formula  system  theory  remark  result
bare TiSi$_{2}$ (001) substrate (C54 phase)  Si atom (bonded to 2 N and 2 C) of intact adsorbed SiMe2(NMe2)2, adsorption density 0.64 nm⁻²  r2SCAN ΔSCF on r2SCAN+rVV10 geometries  its lab check passed, but had no case like this; the thin slab distorts; the surface is metastable, as it has a lower form  initial-state contribution to the Si 2p3/2 core-level shift relative to the substrate peak 1.33 eV
clean, distorted cubic TaN(100) surface  Si atom (bonded to N and 3 C; one of 2 alike) of intact adsorbed SiMe3(NHSiMe3), adsorption density 0.65 nm⁻²  r2SCAN ΔSCF on r2SCAN+rVV10 geometries  not checked against measurements; the thin slab distorts; the surface is metastable, as it has a lower form; the slab is probably too thin, so it may be 0.4 eV off; at best metastable, as a reacted form is lower  initial-state part of the Si 2p3/2 shift (relative to Si bonded to N and 3 C in gaseous SiMe3(NHSiMe3), after adding the adsorbate-free surface's work function) 1.59 eV
β-Si3N4(0001) with 6.0 NH2 and 6.0 NH per nm²  Si atom (in Cl2Si; bonded to 2 Cl, and to N of the surface) of the adsorbed product of the step N-SiCl3* + H → N-SiCl2* + HCl (earlier: SiCl4 binds at N-H and loses Cl as HCl), coverage 0.67 per nm²  r2SCAN ΔSCF on r2SCAN+rVV10 geometries  not checked against measurements; the product may have lower forms  initial-state term of ΔE$_{B}$(Si 2p3/2) relative to Si attached to 4 Cl in SiCl$_{4}$ gas -2.61 eV